First-principles data

GFN1-xTB (tight binding) run on C1 Si7 (I-42m), at p = 10 GPa finished: computed electronic band gap = 0.5 eV
hybrid DFT (HSE06) run on C2 Li1 O2 (C2/m) finished: computed Eg^dir = 4.103 eV
TASK run on Cs2PbClI5 (I4mm) finished: average DOS within approximately ±0.4 eV of the Fermi level = 0.493 states/eV per atom
DFT (LDA) run on Co2 Ge2 Si1 (P-3m1) finished: mean atomic volume = 12 Å³ per atom
DFT-PBEsol run on Ba4Li3AgSb4 (Imm2) (remark: doubtful) finished: static dielectric constant = 24
WC run on Mo1 Ni1 Ti2 (P4/mmm) finished: mean atomic volume = 14 Å³ per atom
r2SCANh run on Ga2SeS (P3m1) finished: computed electronic band gap = 2.2 eV
HSE06+BSE run on C1 N1 O1 Rb1 (R3m) finished: binding energy of the lowest zero-momentum exciton = 2.312 eV, first bright exciton energy EX = 3.568 eV, refractive index at λ = 589 nm from the Bethe–Salpeter equation = 1.550
DFT-PBEsol run on K2 Li2 Se1 Te1 (P4mm), -2.4% uniaxial strain parallel to [110] finished: lowest optical phonon frequency at Γ (imaginary shown as negative) = 78.35 1/cm, direction-averaged optical dielectric constant = 4.405, isotropically averaged refractive index n(λ → ∞) = 2.099
DFT-PBEsol run on TiTa2Si6 (C222) (remark: without LO-TO splitting) finished: highest phonon wavenumber at q = 0 (without LO–TO splitting) = 417 1/cm
optPBE-vdW run on C2 N1 Nb1 W2 (Amm2) finished: formation energy = -0.5 eV atom⁻¹
r2SCAN+D3(BJ) run on Ag1 Au1 Cl4 (C2/c), ε_biax = -2% in the (001) plane (remark: without LO-TO splitting) finished: highest phonon wavenumber at q = 0 (without LO–TO splitting) = 352 1/cm
DFT (LDA) run on Pb2 Rb2 S3 (C2/m) finished: bulk modulus = 17 GPa
DFT-PBEsol run on Br1 I5 Na1 Rb2 Rh1 (Cm) (remark: doubtful) finished: hole effective mass (harmonic mean over directions) = 1.099 m_e
hybrid DFT (HSE06) run on Ta2AlC MAX phase, ε_biax = -1.2% in the (10-10) plane finished: computed electronic band gap = 0.0 eV; vs observed: unstrained Ta2AlC (211 MAX phase, P63/mmc): band gap 0 eV (a metal, no gap)
DFT (r2SCAN) run on HfIn3N4 (Pm-3m), +0.8% biaxial strain in the (110) plane (remark: without LO-TO splitting) finished: highest phonon wavenumber at q = 0 (without LO–TO splitting) = 480 1/cm
DFT-PBEsol run on Al5 As2 Sb3 (I-4m2) (remark: without LO-TO splitting) finished: highest phonon wavenumber at q = 0 (without LO–TO splitting) = 352 1/cm
DFT-PBEsol run on Ag1 Hf1 (P21/m) (remark: doubtful: it relaxed to a cell whose proportions differ from the given one's by over 8%) finished: computed electronic band gap = 0.0 eV
BEEF-vdW run on Pd8CuAu (Cmmm) finished: mean atomic volume = 16 Å³ per atom
WC run on Ga2 S2 Te1 (I41md), +1.5% uniaxial strain parallel to [100] finished: strain energy per atom = 0.789 meV per atom, σ (uniaxial, tension positive) = 0.762 GPa
r2SCAN+rVV10 run on Cd1 Fe2 P1 Si1 (I4mm) finished: computed electronic band gap = 0.0 eV
DFT-PBEsol run on Ca1 La1 P1 S1 (R3m) finished: computed electronic band gap = 0.7 eV
DFT-PBEsol run on Ba1 Ca1 Mg1 Te3 (Cmcm), +3% biaxial strain in (100), no Poisson relaxation finished: lowest optical phonon frequency at Γ (imaginary shown as negative) = 23.73 1/cm, direction-averaged optical dielectric constant = 6.496, isotropically averaged refractive index n(λ → ∞) = 2.549
hybrid DFT (HSE06) run on CaO2 (C2/c), -1.5% biaxial strain in the (001) plane finished: computed Eg^dir = 5.211 eV